Computed values

crystal & method & result \\
\hline
Fm-3m PbS(100) on Ia-3 AgSbF6(100) & r²SCAN+rVV10 & work of separation (WoS) 0.700 J/m²; shortest film–substrate distance 2.36 Å; interface dipole -0.997 eV \\
Al(C) alloy at 550 K & r2SCAN & free energy of grain boundary segregation -0.491 eV; minimum segregation energy -0.771 eV; solute misfit volume 6.55 Å^3 \\
P2$_{1}$/m ZrS$_{3}$ (001)/R$\bar{3}$m Bi$_{2}$Te$_{2}$S (0001) stack, coincidence cell 2 & r²SCAN+rVV10 with HSE06 band edges & VBM of the film relative to the substrate -1.31 eV; CBM of the film relative to the substrate 0.423 eV \\
P4/mbm Nb$_{3}$Si$_{2}$ (100) on an I4/m Hf$_{5}$Te$_{4}$ (110) substrate, coincidence cell 2 & r²SCAN+rVV10 & work of separation (WoS) 2.11 J/m²; shortest film–substrate distance 2.62 Å; junction contact potential -0.0674 eV \\